We ran r²SCAN on an In atom (bonded to 6 O; 3.90 Å from the defect) at an O vacancy holding one H (charge -1; as H on metal; the missing O was bonded to 2 In and 2 Zn; nearest metals Zn at 2.1 Å, Zn at 2.2 Å, In at 2.5 Å, In at 2.5 Å and In at 3.2 Å) in amorphous In-Zn-O with In:Zn = 2:1 (remark: not checked against measurements; a learned potential made the glass; the structure isn't a minimum in HSE06; it may ionize in a larger cell; metals trap two of the electrons, and in HSE06 such forms are almost never as stable as charge +1; includes a lasting rearrangement of the glass; without the cell's charged background, about 0.2 eV higher per unit of positive charge; with the core hole its sign may differ) and found that its In 1s BE shift (initial state only) vs. mean In BE of the defect-free film is -0.26 eV and its In 1s binding energy shift in the initial-state approximation, relative to the same atom without the defect is 0.12 eV.